{"compound": "a-InGaZnO4 at a low density of 4.75 g/cm³", "system": "nearest metal to an H on metal at interstitial H (charge -1)", "method": "LAK on r2SCAN geometries", "remark": "such values missed their lab check; a learned potential made the glass; some sites aren't minima in HSE06; some sites include a lasting rearrangement of the glass; most sites probably have a lower form", "arithmetic mean of the unsigned ⁷¹Ga quadrupole couplings C_Q (eQV_zz/h) at 15 such gallium sites [MHz]": 25.5, "magnitude of the weakest ⁷¹Ga NMR quadrupolar coupling C_Q among 15 such Ga sites [MHz]": 13.9, "highest gallium-71 quadrupolar coupling magnitude C_Q across 15 sites where the atom is gallium [MHz]": 37.1, "1σ width of the distribution of ⁷¹Ga quadrupolar coupling magnitudes C_Q over 15 sites where that atom is gallium [MHz]": 8.0, "size of the quadrupole coupling C_Q of ⁷¹Ga (mean over the 11 sites where it's bonded to 3 O and 1 H) [MHz]": 26.1, "size of the quadrupole coupling C_Q of ⁷¹Ga (mean over the 4 sites where it's bonded to 4 O and 1 H) [MHz]": 24.1}